Computed values

## tetragonal HgAg<sub>2</sub>GeS<sub>4</sub> (No. 121)
r²SCAN+rVV10 results
incompressibility: 64 GPa